Calculated properties

gaseous Rh(NH2)2F4 | PBE0-D3(BJ)//ωB97X-D3(BJ) (remark: the doublet is spin-contaminated, so the true gap may be twice this) | energy of the doublet relative to the quartet 43.0 kJ/mol